r2SCAN predicts that Pd9CaBa2 in R-3m, #166 (remark: metallic, and in good metals electrons carry most of the heat) has a B/G of 3.13, a speed of sound (longitudinal) of 3.95 km/s, a vt of 1.87 km/s, an average speed of sound of 2.10 km/s, a Debye temp. of 232 K and an amorphous limit of the lattice thermal conductivity of 0.59 W/(m·K).